Simulation summary

We ran PET-OMat-S (machine-learned potential) on Mg3SeTe2 (space group C222) (remark: without LO-TO splitting) and found that its highest-frequency Γ mode without LO–TO splitting is 302 cm-1. We ran PBE+D3(BJ) on GaIn3Se4 (space group P3m1) (uniaxial strain ε = +1.5% along [1-100]) (remark: doubtful: the gap is so narrow that the bands may be inverted) and found that its electron effective mass m* is 0.06 mₑ. We ran GGA-PBEsol on ZrGe2O6 (space group C222) and found that its formation enthalpy is -2.13 eV/atom. We ran PBE+D3(BJ) on ZrSnGe2Se8 (space group Pmm2) (under 2 GPa) and found that its longest Se–neighbour distance in the first coordination sphere is 2.771 Å and its relative change in volume ΔV/V0 is -5.109 %. When an atomically thin sheet of Mo2Nb2S5Se3 is calculated with PBEsol+SOC, the DOS near EF (about ±0.2 eV) is 0.555 states/eV per atom. We ran EAM (force field) on AlCuAg2 (space group P3m1) (uniaxial strain ε = -1.6% along [11-20]) and found that its atomic volume is 15.8 Å³/atom. We ran LDA on a sheet of CdGeI6 and found that its ionisation energy is 5.95 eV. We ran GGA-PBE on Ti3HfSi4 (space group P21/m) (-2.25% [100] uniaxial strain, lateral dimensions fixed) and found that its DOS near EF (about ±0.4 eV) is 0.388 states/eV per atom, its E_strained − E_unstrained is 7.979 meV atom⁻¹ and its uniaxial stress (tension positive) is -7.303 GPa.